First-principles data

Task: estimate the PBEsol result for Nb4SiC2P (space group P-6m2).
Answer: enthalpy of formation -0.78 eV/atom

Task: estimate the r²SCAN+D3(BJ) result for ZrPtSe4 (space group P2/m).
Answer: unit-cell parameter a 6.062 Å, b-axis lattice constant 3.758 Å, c lattice constant 6.161 Å, calculated density 7.129 g/cm3, mean distance to the closest neighbouring atom 2.574 Å and β angle of the conventional unit cell 92.17 degrees